DFT results

Crystal	Space group	System	Theory	Remark	Result
baddeleyite-type HfO₂	-	Nᵢ–Zr_Hf pair, charge 0, spin 1/2, about C1 symmetry, nucleus: Hf with 7 O at 2.09 to 2.29 Å and 1 N at 2.18 Å, 2.18 Å from the atom with the most spin	r2SCAN on HSE06 geometries	this charge is never the stable one; the isotropic part lacks core polarization	¹⁷⁷Hf Fermi contact hyperfine interaction -11.3 MHz; dipolar ¹⁷⁷Hf hyperfine coupling constant T (A∥ = a_iso + 2T) 0.73 MHz
clean monoclinic ZrO₂(001) surface	-	surface Zr atom (bonded to 5 O, and to O of the adsorbate; 1.2 Å below the adsorbate-free surface's top heavy atom; one of 2 alike) beside reacted MoO2Cl2 (split into ClMoO2 (on O and Zr) and Cl (on Zr)), adsorbate coverage of 0.93 per nm²	r2SCAN on r2SCAN+rVV10 geometries	the surface is metastable, as it has a lower form; other products may be lower	ground-state Bader charge of Zr 2.63 e; net Bader charge of the core-ionized zirconium atom, core-hole charge included 2.71 e; full span of initial-state Zr 3d5/2 XPS shifts within the set of like atoms (highest − lowest) 0.14 eV
the reaction Rh(EtCp)(cod)* → Rh(cod)* + (EtCp)* on Rh(100)	-	cod: 1,5-cyclooctadiene	r2SCAN+rVV10//rev-vdW-DF2	the same calculation in rev-vdW-DF2 missed its lab check; only an estimate, as no saddle converged	transition-state energy relative to the gas-phase reactant -2.16 eV
decomposition of SiI₃CH₃* into CH₃* + SiI₃* on the Si-terminated (021) facet of TiSi₂ in the C49 structure (cell axes a < c < b)	-	-	harmonic transition-state theory on RPBE//rev-vdW-DF2	the surface itself rearranges; an adsorbate has partly split; a lower path, on which other bonds change too, may exist; only an estimate, as no saddle converged	common logarithm of the rate constant of the back reaction in s⁻¹ per site, at 300 °C and unit coverages 1.7
Ag	Fm-3m	suspended (111)-oriented film, 0.71 nm in thickness,, 3-atomic-layer slab, ordered N adsorption on the top side at a coverage of 6.9 × 10¹⁴ atoms/cm², conduction along [10-1] at 300 K	PBEsol on rescaled r2SCAN geometries	not checked against measurements	ballistic conductance per unit width 4.44 G₀/nm; G_ballistic/A 0.490 ×10¹⁵ S/m²; (G_bal/A)/(G_bal/A)_bulk 0.530; conductivity ratio σ/σ_bulk assuming equal, constant relaxation times 0.279; G_bal/G_bal,clean along the same crystal direction 0.504
HfSiO₄	I4₁/amd	Si_Hf–B_Si pair, charge -1, atom: O with 1 B at 1.45 Å and 2 Hf at 2.11 to 2.19 Å, 1.4 Å from the defect	r²SCAN	-	ground-state Bader charge of O -1.44 e; shift in the QTAIM atomic charge of O from its value in the defect-free crystal 0.04 e
product complex (PC) for the ligand exchange WH(CH₃)₅(g) + SiH₄(g) → WH₂(CH₃)₄(g) + SiH₃CH₃(g)	-	total electron spin 0	ωB97X-D3(BJ)	-	Si–C distance (bond formed in the reaction) 1.88 Å; Mayer bond order of the Si–C bond formed in the reaction 1.09
bare Au(111)	-	surface Au atom (bonded to H and 9 Au; 0.1 Å above the adsorbate-free surface's top heavy atom; one of 4 alike) beside the adsorbed product of the step H2 → H* + H* (H2 dissociates at a bond to H), coverage 0.86 per nm²	PBEsol ΔSCF on r2SCAN+rVV10 geometries	the real surface's full reconstruction is left out; the product may have lower forms	Au 4f7/2 binding energy (referenced to the Fermi level, calibrated to one measured line) 83.76 eV; Au 4f7/2 chemical shift referenced to the substrate's own Au 4f7/2 line -0.18 eV
clean Al(111)	-	C atom (in CO; bonded to O, and to Al of the surface) of the adsorbed product of the step Co(C5H5)(CO)* → Co(C5H5)* + CO* (earlier: CoCp(CO)2 dissociates at its bond to CO), adsorbate coverage of 0.91 per nm²	r2SCAN ΔSCF on r2SCAN+rVV10 geometries	not checked against measurements; the product may have lower forms	C 1s binding energy shift vs. C bound to O and Co in gaseous CpCo(CO)2 (adsorbate-free surface's work function added) -3.00 eV; initial-state part of the C 1s shift (relative to C bonded to O and Co in gaseous CoCp(CO)2, after adding the adsorbate-free surface's work function) 0.62 eV; final-state (screening) part of the C 1s shift (relative to C bonded to O and Co in gaseous CoCp(CO)2, after adding the adsorbate-free surface's work function) -3.62 eV
amorphous oxide with a metal composition of In:Ga:Zn = 2:1:3	-	In atom (neighbours O at 2.12, 2.17, 2.17, 2.23, 2.32 and 2.53 Å; nearest metal In at 3.26 Å; 5.07 Å from the defect) at an O vacancy holding one H (charge 0; as H on metal; the missing O was bonded to 1 In and 2 Zn; nearest metals Zn at 1.9 Å, In at 2.2 Å, Zn at 2.2 Å, In at 2.8 Å and Zn at 3.1 Å)	r²SCAN	not checked against measurements; a learned potential made the glass; it may ionize in a larger cell; this method's Ga and In couplings were 30 to 70% too small in two measured radicals; the isotropic part lacks core polarization; this form is never the stable one in HSE06	Fermi contact term for ¹¹⁵In 100 MHz; smallest-magnitude principal value of the ¹¹⁵In hyperfine tensor 99.0 MHz; ¹¹⁵In hyperfine interaction along the principal axis of second-strongest coupling 99.0 MHz; ¹¹⁵In HFCC (largest-magnitude principal component) 102 MHz
β-Si3N4(0001) with 6.0 OH and 6.0 NH per nm²	-	ordered monolayer of the silanetriol C11H27NO3Si (O-H* + R-Si(OH)3 → O-Si(OH)2R* + H2O, R = 11-aminoundecyl)	optB88-vdW on rev-vdW-DF2 geometries	this kind of calculation missed its lab check; the silanes aren't cross-linked	most favorable packing density by energy per molecule (2 or 4) 2.00 molecules/nm²
MgO	Fm-3m	Ti_Mg–Na_Mg pair, charge -1, spin 1, about C2v symmetry, nucleus: Ti with 6 O at 2.13 to 2.20 Å, part of the defect and with the most spin	HSE06	transition-metal guests' couplings missed their lab check; much of the isotropic part may be the PAW potential's error; the orbital term is left out, and may be large	smallest-magnitude principal value of the ⁴⁷Ti hyperfine tensor 24.2 MHz; ⁴⁷Ti principal hyperfine coupling constant (intermediate in magnitude) 46.7 MHz; largest-magnitude principal value of the ⁴⁷Ti hyperfine tensor 46.9 MHz; core correction A1c to the isotropic ⁴⁷Ti HFCC 50.6 MHz